First-principles data

## BCl3 adsorbed on Br-terminated Si(100)-(2×1) with one Br per dimer atom, adsorbed as the whole molecule, 0.85 per square nanometre
r²SCAN+rVV10 results
d_min(B_ads···Br_surf), nonbonded: 3.44 angstrom
largest Δd(B-Cl) on adsorption: 0.005 angstrom